[RPBE] Ge DB with Ge_2O backbonding near the GeO2/Ge(001) interface, 0.9 Å into the Ge from interface 1, total charge 0, reaction: Ge• + NH3 → Ge-NH2 + H (remark: one path at one site in one model; the bonds that change differ from those named; the released atom ends up bonded, not free; not checked against measurements): EFS relative to neutral DB + NH3(g) = 1.63 eV
[r²SCAN+rVV10] near-interface Si dangling bond with three O back-bonds at SiO2/Si(001), 3.1 Å into the amorphous SiO2 from interface 1, total charge 0, reaction: Si• + NH3 → Si-NH2 + H (remark: one path at one site in one model; the bonds that change differ from those named; the products have a lower arrangement; not checked against measurements): EFS relative to neutral DB + NH3(g) = -0.58 eV